Computed values

Q: What does LDA give for the point defect B(N) (next to 2 Nb and 4 Ti) in Ti2Nb2CN3 (I4/mmm) (substituted fraction x = 1/12)?
A: The ΔE_sub is 2.52 eV.